Computed values

MoW2O9 (space group Cmmm, #65), biaxial ε∥ = +3.6%, (001) plane | PBEsol | lattice parameter a: 7.674 Å | b: 13.26 Å | unit cell dimension c: 3.787 Å | density: 5.237 g/cm³ | average nearest-neighbor distance: 1.926 Å | shortest Mo–neighbor distance in the first coordination shell: 1.894 Å
PtCoTi2Zr2 (space group C2/m, #12), biaxial ε∥ = +2%, (100) plane | PBEsol | lattice parameter a: 8.619 Å | b: 5.407 Å | unit cell dimension c: 5.379 Å | density: 8.746 g/cm³ | average nearest-neighbor distance: 2.660 Å | shortest Co–neighbor distance in the first coordination shell: 2.544 Å
AgRb2PO4 (space group P2_1/m, #11), under an applied pressure of 6 GPa | PBEsol | lattice parameter a: 5.555 Å | b: 5.530 Å | unit cell dimension c: 7.700 Å | density: 5.251 g/cm³ | average nearest-neighbor distance: 1.921 Å | shortest P–neighbor distance in the first coordination shell: 1.540 Å
PbMn2Sr2 (space group Pbam, #55) | PBE | lattice parameter a: 7.428 Å | b: 7.554 Å | unit cell dimension c: 5.122 Å